Calculated properties

At the HSE06 level, AlInPAs [P3m1] (shear strain of +3% between the [1-100] and [0001] directions) shows a computed band gap of 1.69 eV.
According to rVV10, the titanium tin telluride TiSnTe4 [P3m1] (biaxial ε∥ = +1.5%, (0001) plane) has a density of states within about 0.2 eV of the Fermi level of 0.687 states/eV per atom, an energy relative to the unstrained cell of 2.415 meV/atom and a mean in-plane stress, positive in tension of 0.848 GPa.
At the RPA@r2SCAN level, KH2I [Pmmn] shows an energy of formation of -0.88 eV per atom.
At the TASK level, the magnesium copper telluride MgCu2Te2 [R-3m] shows a mean electron mass of 0.35 electron masses.